formula & space group & case & method & remark & result \\
\hline
amorphous phase of In-Ga-Zn-O with 3:2:1 cation stoichiometry & - & O atom (bonded to 1 In and 2 Ga; 2.81 Å from the defect) at an O vacancy holding one H (charge +1; as H on metal; the missing O was bonded to 2 In and 1 Ga; nearest metals In at 1.9 Å, In at 2.1 Å, Ga at 2.7 Å, Ga at 3.1 Å and Ga at 3.4 Å) & r²SCAN & not checked against measurements; a learned potential made the glass; without the cell's charged background, about 0.2 eV higher per unit of positive charge; with the core hole its sign may differ & initial-state O 1s core-level binding energy shift relative to the O average in the defect-free film 0.55 eV; initial-state ΔBE(O 1s) vs. the same atom without the defect 0.02 eV \\
MgO & Fm-3m & Ti on Mg's site next to a vacancy of Mg, charge 0, atom: Ti with 6 O at 1.89 to 2.12 Å, part of the defect & r²SCAN & - & ground-state Bader charge of Ti 2.25 e \\
aqueous-phase Ti–O bond scission via O-attack of NH$_2$OH on the TiO$_2$ model cluster Ti(OH)$_3$-OTi(OH)$_3$ & - & explicit solvation by 3 further H2O, 1 mol dm⁻³ etchant, mechanism in which the metal first coordinates the new ligand & ωB97M-V/SMD//B3LYP-D4 & this method missed its lab check; includes the metal's uptake of water; the metal may hold too few waters; forms with a further bridge, which can be much lower, were left out & complexation free energy at 25 °C (reactant complex minus separated reactants) 8.1 kJ mol⁻¹; relative Gibbs energy of TS1 (Ti-O bond forming and H transfer, 25 °C, separated reactants taken as zero) 12.2 kJ mol⁻¹; Gibbs free energy of the intermediate (bond intact, new non-water ligand on the metal) relative to the separated reactants at 25 °C -14.6 kJ mol⁻¹; Gibbs free energy of TS2 (Ti–O bond cleavage) relative to the separated reactants at 25 °C 26.1 kJ mol⁻¹; G$_{rel}$ of the product complex (25 °C, reference: infinitely separated reactants) 10.8 kJ mol⁻¹ \\
amorphous phase of In-Ga-Zn-O with 2:1:1 cation stoichiometry & - & In atom (bonded to 6 O; 2.74 Å from the defect) at interstitial H (charge +1; as a hydroxyl; nearest metals Zn at 2.5 Å, In at 2.5 Å, Ga at 2.7 Å, In at 2.7 Å and In at 2.9 Å) & r²SCAN & not checked against measurements; a learned potential made the glass; includes a lasting rearrangement of the glass; without the cell's charged background, about 0.2 eV higher per unit of positive charge; with the core hole its sign may differ & initial-state In 1s core-level binding energy shift relative to the In average in the defect-free film -0.45 eV; initial-state ΔBE(In 1s) vs. the same atom without the defect -0.07 eV \\
the reaction NH3* + F* → NH2* + HF* on Pt(111) & - & - & RPBE//rev-vdW-DF2 & not checked against measurements & energy of reaction with all species adsorbed separately 0.01 eV \\
zinc and titanium co-doped zinc blende Al$_{0.67}$Sc$_{0.33}$N, 8.33 at.% Zn and 8.33 at.% Ti on the cation sublattice & - & zero stress, one Al$_{24}$Sc$_{16}$Ti$_4$Zn$_4$N$_{48}$ special quasirandom structure (SQS) & r²SCAN+rVV10 & - & average AIM (Bader) charge of Al 2.48 e; average AIM (Bader) charge of Sc 1.86 e; average AIM (Bader) charge of Zn 1.05 e; average AIM (Bader) charge of Ti 2.01 e; average AIM (Bader) charge of N -2.12 e \\
amorphous In-Zn oxide (In:Zn = 5:1) & - & In atom (bonded to 6 O; 2.63 Å from the defect) at interstitial H (charge +1; as a hydroxyl; nearest metals In at 2.5 Å, In at 2.6 Å, In at 2.7 Å, In at 2.8 Å and In at 3.2 Å) & r²SCAN & such values missed their lab check, which had only other elements; a learned potential made the glass; the sign means little, as η is near 1 & indium-115 quadrupolar coupling C_Q -167 MHz; EFG asymmetry parameter η 0.96 \\
amorphous In-Zn oxide (In:Zn = 1:1) & - & In atom (bonded to 5 O at 2.06 to 2.24 Å), defect-free, quenched sample 5 & LAK on r²SCAN geometries & such values missed their lab check, which had only other elements; a learned potential made the glass & indium-115 quadrupolar coupling C_Q -139 MHz \\
TiN(100) surface with one N atom 4.3 Å below it replaced by Hf & - & off-site relaxation of Hf & RPBE on rescaled rev-vdW-DF2 geometries & the same calculation in rev-vdW-DF2 missed its lab check on pure metals & replacement energy of N by Hf, with solid Hf as the Hf source and gaseous NH$_3$ minus 3/2 H$_2$ as the N reservoir 10.42 eV \\
gas-phase dissociation CrCp(CO)2(NO) → Cr(CO)2(NO) + Cp & - & - & PBE0-D3(BJ)//ωB97X-D3(BJ) & not checked against measurements; the double hybrid and the other functionals disagree & BDE(0 K) 4.25 eV \\
pristine Cu(111) slab & - & band of the antisymmetric Mo-O stretch of O bonded to Cu and Mo (one mode per cell) at the reacting site after the step MoO2Cl2 → MoO2Cl* + Cl*, computational cell 0.9 nm² in area & rev-vdW-DF2 & not checked against measurements; the product may have lower forms & out-of-plane IR intensity per cell 0.1 km/mol \\
BN & F$\bar{4}$3m, No. 216 & N vacancy ($\mathrm{V_{N}}$), total magnetic moment 0 μB for q = +1 and 1 μB for q = 0 & r²SCAN & the carrier changes its orbital on the way; from an extrapolated curve; such barriers missed their lab check, and real ones can be far lower & classical electron-capture energy barrier from the crossing of the configuration-coordinate curves, initial charge +1 0.03 eV; classical hole trapping barrier from configuration-coordinate potential energy curves, defect charge 0 before capture 1.79 eV \\
clean ZrN(100) & - & ordered monolayer of the thiol C6H6S (R-SH → RS* + ½ H2, R = phenyl), Γ = 3.82 molecules nm⁻², 2/cell & rev-vdW-DF2 & this kind of calculation missed its lab check & film thickness from the topmost atom of the uncoated substrate to the topmost atom of the monolayer, ignoring hydrogen 5.3 Å \\
O adsorbed at 0.8 per nm² on Ge(100)-(2×1) with one Cl terminating each dimer atom & - & removal of one surface atom as GeCl(g), periodic surface cell, 1.28 nm² in area & RPBE//r²SCAN+rVV10 & not checked against measurements; a rebuilt layer, which a real surface needn't reach; an upper bound & lowest-energy removal cost among the sites examined, any ligands taken off the surface 2.91 eV \\
monoclinic P21/c ZrO$_2$ co-doped with Ca (3.12%) and W (3.12%) on the cation sublattice & - & zero stress, one Zr$_{30}$CaWO$_{64}$ special quasirandom structure (SQS) & GGA-PBEsol & not checked against measurements & ε$_∞$ (mean) 5.35 \\
Si(100)-(2×1), with one Cl on each dimer atom & - & etch step (*O)2(*SiCl)SiCl + Cl(g) → (*O)2SiCl2 + *SiCl• (Cl• breaking the Si-Si dimer bond; O inserted in two of its back bonds), 1.18 nm² cell & rev-vdW-DF2//r²SCAN+rVV10 & r2SCAN+rVV10 missed its lab check on barriers; a lower path may exist; its electronic state is in doubt; semilocal DFT tends to lower or remove radicals' barriers & reverse reaction barrier 1.88 eV \\
fluorinated anatase TiO$_2$ (101), terminal F density 5.2 nm⁻², bridging F density 5.2 nm⁻² & - & Hf atom (bonded to 4 Cl, and to F of the surface) of intact adsorbed HfCl4, adsorbed at an areal density of 0.86/nm² & PBEsol ΔSCF on r²SCAN+rVV10 geometries & its lab check passed, but had no case like this; its calibration, in a metal, may not carry over; less sure for a transition metal in a compound & Hf 4f7/2 BE (vs. E$_{vac}$ of the adsorbate-free surface, one-point calibration to experiment) 22.45 eV \\
Q³ α-cristobalite SiO$_2$(101) surface (4.9 SiOH nm⁻²) & - & band of the Si-O stretch of OH bonded to Si (mixed with the bend of OH bonded to Si; motion of the slab's own bonds; the higher in wavenumber of 2 such; one mode per cell) at the reacting site after the step O-Hf(C5H5)(NMe2)2* → O-HfH(C5H5)(NMe2)* + MeN=CH2 (earlier: HfCp(NMe2)3 binds at O-H and loses NMe2 as HNMe2), computational cell 1.6 nm² in area & r²SCAN+rVV10 & the product may have lower forms & average bond length for the stretching mode 1.614 Å; axial component of the bond's Cartesian interatomic force constant 28.2 eV/Å²; contribution of the assigned motion to the band 48 % \\
Ta$_3$N$_5$ (amorphous) & - & one Ar atom, min.-energy site, 1 cell, d(center–nearest atom) = 0.3 Å in pristine glass, min. contact d(Ar···Ta) = 2.81 Å & PBE0-D3(BJ) on r²SCAN+rVV10 geometries & not checked against measurements; a learned potential made the glass; bonds of the glass change & gas insertion energy E$_{ins}$ (w.r.t. the free gas, negative for binding) 1.83 eV \\
reaction Ir(C2H4)2(acac)* → Ir(C2H4)2* + acac* on Ir(111) precovered with 7.4 Si per nm² & - & 1.61 nm² cell, acac: acetylacetonate & r²SCAN+rVV10//rev-vdW-DF2 & the same calculation in rev-vdW-DF2 missed its lab check on clean surfaces' barriers & E$_{TS}$ − E$_{IS}$, with the adsorbed reactant as initial state 0.32 eV; energy of the activated complex relative to the reactant in the gas phase -3.56 eV \\
the reaction ZrCp2Cl2(g) + 5 SiHCl3(g) + 5 H2(g) → ZrSi2(s) + 3 SiCl4(g) + 5 C2H4(g) + 5 HCl(g) & - & - & RPBE//rev-vdW-DF2 & this method missed its lab check, putting depositions too far uphill & E$_{elec}$(products) − E$_{elec}$(reactants) 4.41 eV; Gibbs reaction energy at 200 °C, all gases at 1 bar each 3.17 eV; Gibbs reaction energy at 300 °C, all gases at 1 bar each 2.80 eV; Gibbs reaction energy at 400 °C, all gases at 1 bar each 2.45 eV \\
amorphous In-Ga-Zn oxide (In:Ga:Zn = 2:3:1) & - & O atom (bonded to 1 In and 2 Ga; 2.99 Å from the defect) at interstitial H (charge -1; as H on metal; nearest metals Ga at 1.7 Å, Zn at 1.7 Å, Ga at 2.5 Å, In at 3.5 Å and In at 3.6 Å) & r²SCAN & not checked against measurements; a learned potential made the glass; usually not the lowest form at this charge; includes a lasting rearrangement of the glass; without the cell's charged background, about 0.2 eV higher per unit of positive charge; with the core hole its sign may differ & initial-state O 1s core-level binding energy shift relative to the O average in the defect-free film -0.20 eV; initial-state ΔBE(O 1s) vs. the same atom without the defect 0.05 eV \\
pristine (111) facet of Ag & - & ordered monolayer of the carboxylic acid C7HF5O2 (R-COOH → RCOO* + ½ H2, R = pentafluorophenyl) & rev-vdW-DF2 & not checked against measurements; a small difference, which magnifies errors & reaction energy ΔE$_r$ per molecule inserted into the monolayer (from 2.78 to 3.47 molecules/nm², negative if downhill) -1.1 eV; reaction energy ΔE$_r$ per molecule inserted into the monolayer (from 3.47 to 3.97 molecules/nm², negative if downhill) -1.0 eV \\
cubic ZnS (F-43m) with Br on 6.25% of the S sites (1.6×10²¹ cm⁻³) & - & periodic array of neutral dopants, at the undoped r2SCAN lattice, no spin-orbit coupling & TASK on r²SCAN geometries & not checked against measurements & Fermi level relative to the conduction band minimum in the rigid-band model of the undoped host with the same number of electrons 0.969 eV; rigid-band DOS at E$_F$ of the host at the same n-type carrier concentration 9.6e+21 per eV per cm³ \\
crystalline CaO & Fm-3m & etch reaction CaO(s) + 2 HCl(g) + TMEDA(g) → CaCl2(TMEDA)(g) + H2O(g) (TMEDA = tetramethylethylenediamine) & RPBE//r²SCAN+rVV10 & only r2SCAN+rVV10 has a lab check's verdict & overall energy of reaction per atom etched -1.38 eV \\
NbSi$_2$ & P6$_2$22, No. 180 & Fe-for-Nb substitution ($\mathrm{Fe_{Nb}}$) & optB86b-vdW on r²SCAN geometries & not checked against measurements & dissolution energy of Fe with elemental bulk Fe and Nb as reference states 1.84 eV \\
gas-phase protolysis Rh(cod)Cp + HBr → Rh(cod)Br + CpH & - & cod: 1,5-cyclooctadiene & ωB97X-D3(BJ) & - & Rh–C bond distance (reacting bond, first reactant) 2.22 Å; Mayer bond order of the reacting Rh-C bond in the first reactant 1.81; Hirshfeld charge of Rh in the first reactant 0.35 e; length of the reacting H–Br bond in the second reactant 1.42 Å; H-Br Mayer BO (reacting bond, reactant 2) 0.99 \\
isolated Ni atom adsorbed at the B-type ledge of Hf(0001) (triangular microfacet geometry) & - & - & r²SCAN+rVV10 & the slab's magnetism may be an artefact & energy at the lower step edge relative to the terrace -0.622 eV \\
bare Ta(110) & - & surface Ta atom (bonded to 10 Ta, and to 3 C of the adsorbate; 0.2 Å above the adsorbate-free surface's top heavy atom) beside the adsorbed product of the step RuCp2 → Ru(C5H5)* + C5H5*, coverage 0.81 per nm² & RPBE ΔSCF on r²SCAN+rVV10 geometries & its lab check passed, but had no case like this; the product may have lower forms & Ta 4f7/2 binding energy (referenced to the Fermi level, calibrated to one measured line) 22.02 eV; binding energy offset of the tantalum 4f7/2 photoemission peak from the substrate's own peak 0.46 eV \\
otherwise H-covered diamond(110) & - & reaction H(g) + F* → HF(g) (abstraction by a radical) at a surface C atom, a neighbouring C bears H, 1.07 nm² cell & RPBE//r²SCAN+rVV10 & not checked against measurements & precursor-state adsorption energy before reaction (negative = bound) 0.07 eV; energy of reaction between isolated reactants and isolated products -1.55 eV; energy of the adsorbed products relative to the separated reactants, before desorption -1.48 eV; desorption energy of the volatile product -0.07 eV \\
V_O defect in the interface region of a-HfO$_2$ on a-Al$_2$O$_3$ & - & mixed Al/Hf coordination (1 Al, 2 Hf), 0.1 Å inside a-Al$_2$O$_3$ from interface 1, E$_F$ at the top of the a-HfO$_2$ valence band, μ set by molecular O$_2$ & HISS & one site in one model; the defect moves or rebonds away from this site; a lower structure may be missing; not checked against measurements & defect formation energy in charge state +2 -4.00 eV \\
reaction AlH3(N(CH3)3)* → AlH3* + N(CH3)3* on Al/Co-terminated CoAl(110) precovered with 3.3 PF3 per nm² & - & slab area 0.91 × 10⁻¹⁴ cm² per cell & harmonic transition-state theory on optB88-vdW//rev-vdW-DF2 & the same calculation in rev-vdW-DF2 missed its lab check on clean surfaces' barriers; no saddle, and the path may rise further; may be too fast, as any rise to the separated fragments isn't counted & log10(k$_1$/s⁻¹), forward step, T = 200 °C 4.0; log10(k$_1$/s⁻¹), forward step, T = 300 °C 5.9; log10(k$_1$/s⁻¹), forward step, T = 400 °C 7.2; log10 of the reactive sticking coefficient at 300 °C, neglecting site blocking by the layer 0.0 \\